Computed values

CrW3Sb8 [P422] by DFT (LDA) (remark: not the ground state; doubtful: it includes the strain energy of another functional's geometry) → energy of mixing from CrSb2 and WSb2 in the I4/mcm structure -10.84 meV/atom
CrWSb4 [#97] by PBEsol+SOC (remark: doubtful: it includes the strain energy of another functional's geometry) → energy of mixing from CrSb2 and WSb2 in the I4/mcm structure -28.25 meV/atom